First-principles data

formula, system, theory, remark, result
amorphous In-Ga-Zn-O (In:Ga:Zn = 4:2:3), "O atom (neighbours Zn at 1.91 Å (which has 4 O), Zn at 2.05 Å (5 O), In at 2.13 Å (6 O)), non-defective cell, melt-quench realization 4, spectrum broadened by 1 eV, photon energies calibrated using the experimental ZnO peak", r2SCAN with half a core hole, not checked against measurements; a learned potential made the glass, height of the only peak in the O K-edge absorption cross-section 1.00 Mb
"O atom transfer from adsorbed CO₂ to the Al-terminated Al₃Ti(110) surface, leaving CO*", -, harmonic transition-state theory on optB88-vdW//rev-vdW-DF2, the same calculation in rev-vdW-DF2 missed its lab check on barriers, log10 of the forward rate constant in s⁻¹ at 200 °C 12.8; log10 of the forward rate constant in s⁻¹ at 300 °C 12.9; log10 of the forward rate constant in s⁻¹ at 400 °C 13.0; log10 of the backward rate constant in site⁻¹ s⁻¹ at 300 °C and unit coverages -2.1; log10 of the reaction probability per gas-surface collision at 300 °C 0.0
"TiN(111) with a full O layer on the sites of the next N layer and one third of the O terminated by H, versus amorphous SiO₂ (4.1 OH/nm²)", "initial uptake of HfI4 with no inhibitor, 10 Pa precursor partial pressure", transition-state theory on optB88-vdW//r2SCAN+rVV10 (no better than guessing on published processes), "r2SCAN+rVV10 missed its lab check on sticking probabilities; first steps on ideal surfaces, not a film's selectivity; one patch of a glass that a learned potential made; the reference surface relaxed to a lower form; the slab has a lower form; this approach missed its lab check on selectivity", "orders of magnitude in uptake-rate ratio, oxidized TiN over SiO₂, at 150 °C 0.0; orders of magnitude in uptake-rate ratio, oxidized TiN over SiO₂, at 250 °C 0.0; orders of magnitude in uptake-rate ratio, oxidized TiN over SiO₂, at 350 °C 0.0"
"one sodium atom on an unsupported, defect-free monolayer of 1T-TiS₂", "as-landed position, N_sheet = 48 with PBC", r2SCAN+rVV10, -, work function Φ from the vacuum level on the atom's side 4.68 eV
amorphous Hf2Si2O5N2, "reaction Si-N + H2O → Si-OH + H-N of one molecule with one Si-N bond, at one 1.7 Å bond picked as typical, with the attacked Si bonded to 2 O and 2 N, and the leaving N to 3 Si at angles of 122° and 123° to the bond, at the transition state", r2SCAN+rVV10, a learned potential made the glass; other bonds change too; the highest of 2 saddles; the attacked bond doesn't fully break; a higher saddle may lie on the way, q_Bader(attacked Si) 3.15 e; net Bader charge on the departing N -2.10 e; Bader charge of the oxygen from the molecule -1.34 e; Bader charge q(H) of the transferred atom 0.50 e
gas-phase reaction SnMe3(OEt) → SnMe3(OH) + C2H4, -, PBE0-D3(BJ), not checked against measurements, ΔH(298 K) of reaction 67.4 kJ/mol; entropy change of the reaction at 298 K and 1 bar 162 J/(mol K)
TiF₄ on am-Al₂O₃ with a surface OH concentration of 7.2×10¹⁴ cm⁻², molecularly adsorbed at 0.90 per nm², r2SCAN+rVV10, "partly dissociated, with a bond stretched by over 18%; one small patch, and a learned potential made the glass; the surface is metastable, as it has a lower form; a bond of the surface opens", "Bader charge on the adsorbate (net, positive for electron loss) -0.27 e; ΔE_vac on adsorption 0.90 eV"
the reaction CH3Cl* → CH3* + Cl* on N/Ti-terminated TiN(100), -, optB88-vdW//rev-vdW-DF2, not checked against measurements, reaction energy at infinite separation of the adsorbed species -1.57 eV
reaction AlH2(N(CH3)2)* → AlH(N(CH3)2)* + H* on Al-terminated γ-TiAl(110), -, rev-vdW-DF2, this method puts whole depositions too far uphill, reaction energy at infinite separation of the adsorbed species -0.46 eV
a-Si₂N₂O with mixed termination (1.7 NH₂ + 3.4 OH + 3.4 NH per nm²), "MoOCl4 adsorbed, slab cell with a surface area of 1.18 nm²", r2SCAN+rVV10, one patch of a glass that a learned potential made; the slab has a lower form, shift in the slab cell's dipole moment caused by adsorption (positive end towards vacuum counted as positive) -0.44 e Å; ZPVE contribution to the adsorption energy 0.02 eV; entropy of adsorption in the harmonic approximation at 250 °C and 1 bar -176 J/(mol K)
gaseous MoMeCl2, name: dichloro(methyl)molybdenum, ωB97M-V//ωB97X-D3(BJ), -, cation energy change on optimisation from the neutral molecule's geometry -0.24 eV; energy change of the anion on relaxation from the neutral geometry -0.70 eV
"near-interfacial V_O defect with one N atom added, a-HfO₂ on a-In₂O₃", 5.4 angstroms inside the HfO₂ (amorphous) from interface 1, HISS, one site in one model; shallow levels aren't counted; the defect moves or rebonds away from this site; includes a wider rearrangement of the stack, "stable charge state at the VBM of amorphous In₂O₃ 4 e; q(E_F = E_CBM), a-In₂O₃ -1 e"
NF₃ on the bare (111) surface of bixbyite In₂O₃, molecularly adsorbed at 0.56 per nm², r2SCAN+rVV10, "not checked against measurements; at best metastable, as a reacted form is lower in r2SCAN+rVV10", ΔE_ads (negative means binding) -0.45 eV
C interstitial at the asymmetric Σ33 (2̄ 1̄3 5)/(3̄ 3̄ 2) grain boundary in bcc Mo (misorientation angle 33.6°), "site at rank 1 of 76 in descending stability according to a machine-learned interatomic potential, solute atoms per area 0.72 nm⁻²", RPBE, not checked against measurements, energy change on moving the solute from its most stable site in bulk Mo to this site (negative if bound) -2.02 eV
Al–Cl bond scission in Al(Me-amd)Cl₂* yielding Al(Me-amd)Cl* + Cl* on the Al/Ni termination of NiAl(110), "Me-amd: N,N'-dimethylacetamidinate", r2SCAN+rVV10//rev-vdW-DF2, "the same calculation in rev-vdW-DF2 missed its lab check; the saddle has no imaginary mode on a rigid slab; close to its periodic image, so may depend on the cell's size; DFT didn't follow the whole path", forward activation barrier from the adsorbed reactant 0.17 eV; TS energy vs. gas-phase reactant -1.49 eV
adsorbate-free W(110) surface, "ordered monolayer of the phosphonic acid C10H6F17O3P (R-PO(OH)2 → RPO3H* + ½ H2, R = 1H,1H,2H,2H-perfluorodecyl), 3.54 molecules/nm², 1 per cell", rev-vdW-DF2, this kind of calculation missed its lab check; such tilts were far too large, θ_tilt of the chains (vs surface normal) 29 deg